{"formula": "niobium arsenide", "sg": "I4₁md, #109", "case": "(100) face, 3.4 Å film", "xc": "rev-vdW-DF2", "remark": "doubtful: it includes the strain energy of another functional's geometry", "surface energy σ [J/m2]": 1.94}
{"formula": "ordered In₀.₅Al₁.₅O₃", "sg": "R3, #146", "case": "N at the O position (N_O) (4-fold site), 8.33% N", "xc": "DFT (PBEsol)", "lattice parameter along the a axis [Å]": 4.983, "c-axis length [Å]": 13.38, "doped-site bond distance d_avg, averaged over the 4 nearest neighbours [Å]": 2.014, "relative change in volume per atom [%]": 1.164}